B2GP-PLYP-D3(BJ)//ωB97X-D3(BJ) predicts that the gas-phase dissociation P(NH2)(OtBu)2 → P(OtBu)2 + NH2 (remark: not checked against measurements) has a bond dissociation energy at 0 K of 3.51 eV.

r2SCAN+rVV10//rev-vdW-DF2 predicts that CH3OH adsorbed on Mo(110) precovered with 6.2 O per nm² (1.12 nm² cell) (remark: the same calculation in rev-vdW-DF2 missed its lab check on clean surfaces) has an adsorption energy (negative if bound) of -1.04 eV and a change in adsorption energy from the clean surface (positive if weaker) of -0.07 eV.

r2SCAN+rVV10 predicts that one O2 molecule on free-standing monolayer 1H-MoS2 with a vacancy of one Mo and three of its S neighbours (cut from the upper face) (physisorbed at its equilibrium site on the upper side) (remark: the defect has reconstructed, with an atom moved to another site; the molecule can also react with the sheet) has a O-O bond length in the molecule of 1.225 Å, a largest displacement of an atom of the sheet of 0.02 Å and a net spin moment of 2 μB.

r2SCAN+rVV10 predicts that the reaction Sb(CH3)3(g) → Sb(CH3)2* + CH3* (dissociative adsorption; Sb(CH3)2 goes to the P atom and CH3 to the In atom) at two bonded surface atoms (bare In and bare P) on clean (110) surface of InP (A_cell = 1.47 nm²) (remark: this method missed its lab check on barriers; a higher saddle may lie on the way) has an activation barrier (from the adsorbed state) of 1.92 eV, a transition-state energy (relative to the separated reactants) of 0.81 eV and a reverse barrier of 2.05 eV.

r2SCAN on r2SCAN+rVV10 geometries predicts that a Si atom (in C6H15O3Si; bonded to 3 O, and to O of the surface) of reacted Si(OEt)4 (split into C6H15O3Si (on Hf and O) and C2H5O (on Hf)) on pristine (001) facet of m-HfO2 (adsorption density 0.95 nm⁻²) (remark: the surface is metastable, as it has a lower form; other products may be lower) has a Bader charge of Si (ground state) of 3.19 e, a Bader charge of Si (with the core hole, counting its charge) of 3.40 e and an adsorbate's gain of Bader electrons with the core hole (which overstates the charge transfer) of 0.28.

PBEsol on HSE06 geometries predicts that a Va(O)-S(O) pair in zincite (zinc oxide) (charge +1, spin 1/2, about Cs symmetry, nucleus: O with 4 Zn at 1.93 to 1.99 Å, 3.49 Å from the atom with the most spin, mean of 2 alike) (remark: this charge is never the stable one) has an isotropic ¹⁷O hyperfine coupling a of -17.9 MHz, an axial ¹⁷O hyperfine coupling b (A∥ = a + 2b) of -5.26 MHz, a quadrupole coupling eQVzz/h of ¹⁷O of -0.98 MHz and a net spin on the atom (in its Voronoi cell) of 0.036 electrons.

RPBE on r2SCAN geometries predicts that vacancy-assisted rhenium migration in MoC (molybdenum monocarbide) in P-6m2, no. 187 (Mo-substitutional, in a pair with V_Mo, rich limits at Δμi = 0 or zero vacancy formation energy, whichever is reached first, without other compounds) (remark: the same calculation in r2SCAN missed its lab check; a structure wasn't relaxed in its final electronic state; diffusion in real samples may be far faster) has an activation energy of diffusion with equilibrium vacancies (Mo-rich) of 8.68 eV and an activation energy of diffusion with equilibrium vacancies (C-rich) of 8.31 eV.

DD-RSH-CAM gives a Cd(Ge) center in Ge4Se3S in P-1, no. 2 (ordered alloy, 2i site coordinated by 1 S and 2 Se, mean distance 2.53 Å) (remark: a charge may not be stable) a transition level above valence band (0/-2) of 1.22 eV and a transition level below conduction band (0/-2) of 0.19 eV.

LAK on r2SCAN geometries predicts that a Ga atom (neighbours O at 1.84, 1.85 and 1.87 Å; nearest metal Zn at 2.69 Å; 1.87 Å from the defect) with the most spin in its sphere at an O vacancy holding one H (charge 0; as H on metal; the missing O was bonded to 2 Ga and 1 Zn; nearest metals Zn at 1.7 Å, Ga at 1.9 Å, Ga at 1.9 Å, Ga at 3.1 Å and Zn at 3.3 Å) in amorphous oxide with a metal composition of In:Ga:Zn = 1:2:1 (remark: a learned potential made the glass; it may ionize in a larger cell; this form is never the stable one in HSE06) has a net s spin on the atom (in its PAW sphere) of 0.114 electrons, a net p spin on the atom (in its PAW sphere) of 0.096 electrons and a net d spin on the atom (in its PAW sphere) of 0.006 electrons.

r2SCAN on r2SCAN+rVV10 geometries gives an O atom (bonded to H and C, and to Al of the surface; accepting an H bond from O, donating an H bond to O) of intact adsorbed EtOH on hydroxylated α-Al2O3(1-102), with 4.1 terminal OH and 4.1 bridging OH per nm² (coverage 0.82 per nm²) a Bader charge of O (ground state) of -1.33 e, a Bader charge of O (with the core hole, counting its charge) of -0.80 e and an adsorbate's gain of Bader electrons with the core hole (which overstates the charge transfer) of 0.17.

harmonic transition-state theory on RPBE//rev-vdW-DF2 predicts that CH3CH2I* dissociation to C2H5* + I* on CO/Ru(0001) with 9.8 CO species/nm² (slab cell with a surface area of 1.02 nm²) has a log10 of the backward rate constant in s⁻¹ (300 °C, per site at unit coverages) of 4.8.

transition-state theory on r2SCAN on r2SCAN+rVV10 geometries gives one H2O molecule in a-SnO2 (remark: not checked against measurements; a learned potential made the glass; may hold only below about 10^3 Pa; for the intact gas, which may also react with the glass; may be too low, as a cell with no path isn't counted; uncertain by an order of magnitude or more; a real film may be far more permeable; in some cells the barrier is only a lower bound for its path) a log10 of the permeability in mol/(m s Pa) (dilute gas, 25 °C, median from one cell) of -64.6.

ωB97X-D3(BJ) gives the reactant complex of the gas-phase silylation Hf(N(CH3)2)4 + SiH2Cl2 → Hf(N(CH3)2)3(SiHCl2) + HN(CH3)2 (S = 0) an entropy at 298 K and 1 bar relative to the separated reactants of -202.5 J/(mol K), a Hf-Cl distance (additional bond between the two reactants) of 2.73 Å, a Hf-Cl Mayer bond order (additional bond between the two reactants) of 0.38, a N-Si distance (additional bond between the two reactants) of 1.95 Å, a N-Si Mayer bond order (additional bond between the two reactants) of 0.66 and a total Hirshfeld charge on the first reactant's atoms of 0.18 e.

r2SCAN+rVV10 gives the etch step (*O)2SiF2 + HF(g) + HF(g) → (*O)SiF3 + *OH + HF(g) (HF breaking the Si-O back bond, with a second HF as the proton's relay; once the site has reacted with 1 HF) on amorphous SiO2 with an areal fluorine density of 4.1 atoms/nm² (at the silicon atom that originally has 1.56 and 1.57 Å Si-F bonds and 1.60 and 1.60 Å Si-O bonds, losing the 1.60 Å bond, 1.45 nm² per cell) (remark: one patch of a glass that a learned potential made; one site of one small amorphous model; the surface is metastable, as it has a lower form) a length of the new Si-F bond in the product of 1.56 Å and a length of the new O-H bond in the product of 0.97 Å.

binary-encounter-Bethe (BEB) theory on G0W0 levels//ωB97X-D3(BJ) predicts that gaseous SiCpH3 (name: (cyclopentadienyl)silane) (remark: not checked against measurements) has a total electron-impact ionization cross section at 10 eV of 0.269 Å², a total electron-impact ionization cross section at 12 eV of 0.918 Å², a total electron-impact ionization cross section at 15 eV of 2.90 Å², a total electron-impact ionization cross section at 20 eV of 6.67 Å², a total electron-impact ionization cross section at 30 eV of 12.1 Å² and a total electron-impact ionization cross section at 50 eV of 16.1 Å².

r²SCAN predicts that Be (beryllium) in P63/mmc, no. 194 (fully relaxed (10-10)[-12-10] shear deformation) has a volume change (at 14.9% shear strain) of 0.5 %, a volume change (at 16.2% shear strain) of 0.5 % and a volume change (at 17.5% shear strain) of 0.4 %.

PBEsol on r2SCAN+rVV10 geometries predicts that a shorted capacitor of polar (Pca21) Hf0.5Zr0.5O2 (001) between Mo(110) electrodes (8 cation planes thick, ordered alloy, bcc Mo strained to fit the film, abrupt single-domain model, polarization counted from cubic fluorite, with 1/2 O added for each outermost cation at its top interface) (remark: not checked against measurements; such voltages were far off in lab checks, mostly with the wrong sign) has a built-in voltage (top electron barrier minus bottom, at zero displacement field) of -0.06 V.

r2SCAN on HSE06 geometries predicts that a Va(Ga)-Te(As) pair in zincblende gallium arsenide in F-43m, no. 216 (charge -1, spin 1/2, about Cs symmetry, nucleus: Ga with 4 As at 2.45 to 2.47 Å, 2.45 Å from the atom with the most spin) (remark: sensitive to the k-mesh; the isotropic part lacks core polarization; in a test radical the isotropic part was over 25% off the all-electron value) has an isotropic ⁶⁹Ga hyperfine coupling a of -35.1 MHz and an axial ⁶⁹Ga hyperfine coupling b (A∥ = a + 2b) of 2.26 MHz.

r²SCAN gives Zr-doped layered hexagonal Al0.75Sc0.25N with charge-compensating cation vacancies (Zr on 6.25%, vacancies on 2.08% of cation sites), layers held flat (epitaxially strained to the (0001) plane of the wurtzite phase at +1% biaxial strain, single Al32Sc12Zr3N48 SQS) (remark: not checked against measurements) a lattice constant a of 3.311 Å and a lattice constant c of 4.472 Å.

HSE06 predicts that a Va(O)-Ga(Ti) pair in rutile titanium dioxide in P42/mnm, no. 136 (charge +2, spin 1/2, about C1 symmetry, nucleus: O with 2 Ti at 1.91 to 2.00 Å and 1 Ga at 1.96 Å, 2.67 Å from the atom with the most spin) has a principal ¹⁷O hyperfine value (smallest in size) of 0.02 MHz, a principal ¹⁷O hyperfine value (middle in size) of 0.37 MHz, a principal ¹⁷O hyperfine value (largest in size) of -12.7 MHz and a core-polarization part of the isotropic ¹⁷O hyperfine coupling of 3.29 MHz.

LAK with a full core hole on r2SCAN geometries gives an O atom (neighbours Ga at 1.88 Å (which has 4 O), Ga at 1.90 Å (5 O), Ga at 1.91 Å (4 O); 2.16 Å from the defect) at an O vacancy (charge +2; the missing O was bonded to 2 Ga and 1 Zn; nearest metals Ga at 2.1 Å, Ga at 2.5 Å, Zn at 2.6 Å, Ga at 2.9 Å and Ga at 3.3 Å) in amorphous gallium zinc oxide with an atomic Ga:Zn ratio of 5:1 (remark: such values missed their lab check; a learned potential made the glass; includes a lasting rearrangement of the glass) a shift of the onset of the O K-edge absorption (relative to the same atom without the defect) of 0.63 eV and a shift of the centroid of the O K-edge absorption (relative to the same atom without the defect) of -0.42 eV.

r2SCAN+rVV10 on rev-vdW-DF2 geometries gives an ordered monolayer of the phosphonic acid C11H26NO3P (R-PO(OH)2 → RPO3H* + ½ H2, R = 11-aminoundecyl) on bare Al(111) surface (4.84 × 10¹⁴ molecules/cm², 1 per cell) (remark: not checked against measurements; a thicker slab binds a little more weakly) a reaction energy per molecule (from the uncoated surface and the gas, negative if favourable) of -3.45 eV.

BEEF-vdW on rev-vdW-DF2 geometries predicts that an ordered monolayer of the phosphonic acid C12H27O3P (R-PO(OH)2 → RPO3* + H2, R = dodecyl) on bare Ni(111) surface (3.85 × 10¹⁴ molecules/cm², 1 per cell) (remark: not checked against measurements) has a reaction energy per molecule (from the uncoated surface and the gas, negative if favourable) of -0.74 eV and a work function of the uncoated surface of 5.28 eV.

rev-vdW-DF2 gives an ordered monolayer of the alcohol C18H38O (R-OH → RO* + H*, R = octadecyl, H* on a surface anion) on bare MgO(100) (4.55 molecules per nm², 2 per cell) (remark: this kind of calculation missed its lab check; such tilts were far too large; protons moved, so the layer isn't quite the equation's product) a mean tilt of the tails from the surface normal of 39 degrees.

HSE06 gives a N_3≡P configuration, P substituting for the dangling-bond Si, near the interface of Si3N4 on the polar Al0.25Ga0.75N faces (5.1 Å deep in a-Si3N4 on N-face Al0.25Ga0.75N (000-1), interface 2) (remark: one site in one model; this method missed its lab check) a transition level above valence band of Al0.25Ga0.75N (0/-1) of 3.45 eV.

r2SCAN on r2SCAN+rVV10 geometries predicts that an F atom (bonded to C of the surface) of reacted F2 (split into CH3F (with CH3 from the slab, with no bond to the surface) and F (on Si)) on Si(111), with one CH3 on each top Si atom (coverage 0.87 per nm²) (remark: other products may be lower) has a Bader charge of F (ground state) of -0.67 e, a Bader charge of F (with the core hole, counting its charge) of 0.07 e and an adsorbate's gain of Bader electrons with the core hole (which overstates the charge transfer) of 0.28.

HSE06 on r2SCAN geometries gives an O atom (bonded to 1 In and 2 Ga; 3.19 Å from the defect) at an O vacancy holding two H (charge +2; as one H on metal and a hydroxyl; the missing O was bonded to 3 Ga; nearest metals Ga at 1.9 Å, Ga at 2.0 Å, Ga at 2.4 Å, In at 3.3 Å and Ga at 3.3 Å) in amorphous indium gallium oxide with an atomic In:Ga ratio of 1:1 (remark: such values missed their lab check; a learned potential made the glass) a quadrupole coupling C_Q of ¹⁷O of 3.96 MHz.

r2SCAN+rVV10 gives a bilayer of BiTeI (I-Bi-Te from the bottom) on BiTeI (Te-Bi-I from the bottom) sliding from AbC AbC to AbC BcA stacking (sites labeled bottom to top, uppercase for anions and lowercase for cations) (remark: not checked against measurements) a lattice constant (fixed at the lone layer's) of 4.352 Å, a magnitude of the electrostatic potential step across a lone BiTeI layer on this lattice of 0.380 V, an interlayer binding energy (in AbC AbC stacking) of 12.63 meV/Å², a sliding barrier (out of AbC AbC stacking) of 17.94 meV per unit cell, a sliding barrier per area (out of AbC AbC stacking) of 1.094 meV/Å² and a sliding barrier (out of AbC BcA stacking) of 15.04 meV per unit cell.

PBE0-D3(BJ)/SMD//B3LYP-D4 gives water attack on cluster-modeled SiGe (Ge(SiH3)(OH)2-SiH3) with Ge-Si bond rupture in aqueous solution (in pure water, 4 extra waters treated explicitly, direct reaction without adduct formation, not the most favorable pathway found) (remark: this method missed its lab check; ωB97M-V's barriers for Ge and SiGe are far above those from measured etch rates) a Gibbs energy barrier at 25 °C (largest rise from the reactants or any minimum reached first) of 145.2 kJ/mol.

PBEsol predicts that Cl diffusion along the coherent interface of Rh(111) with Ru(0001) (matched at 1:1 surface cells, rotated by 0°, Ru strained by -0.6% and -0.6%) (remark: the same calculation in r2SCAN missed its lab check; an idealized interface) has an activation energy including any defect formation (along [-101]) of 3.08 eV, an activation energy including any defect formation (along [1-21]) of 3.08 eV, an activation energy in the easiest direction minus the bulk's of -0.09 eV and an activation energy in the easiest direction minus the bulk's, plus the segregation energy of -0.19 eV.

TASK on r2SCAN geometries predicts that I-doped wurtzite CdS (P6₃mc) with 6.25% of the S sites replaced by I (1.2×10²¹ cm⁻³) (periodic dopant array, charge state q = 0, cell fixed to the undoped r2SCAN+rVV10 lattice, no SOC) (remark: the same calculation in HSE06 missed its lab check) has a Fermi level above the valence band edge of 3.824 eV, a rise of the absorption edge of 1.148 eV, an optical effective mass of the electrons of 0.532 m_e and a unscreened plasma energy of 1.80 eV.

PW6B95-D3(BJ)//ωB97X-D3(BJ) gives the gas-phase ligand exchange VCl4 + AlH(CH3)2 → VHCl3 + Al(CH3)2Cl (remark: not checked against measurements) a reaction enthalpy at 298 K of -38.0 kJ/mol.